Computed values

Formula; Symmetry; Case; Theory; Remark; Metastable acceptor ionization energy (0/-1) [eV]
rhombohedral LaAlO3; R-3c; F on O's site next to a vacancy of Al; r2SCAN; "the host may rearrange around F_O–v_Al(0); a level of F_O–v_Al may be missing"; 0.09